Computed values

With LDA on PBEsol geometries, we obtain for randomly placed Ru atoms on Zr sites in ZrN (Fm-3m) (2.9 per 100 lattice sites, or 6% of the Zr sites) a DOS at EF of 0.33 states/(eV atom).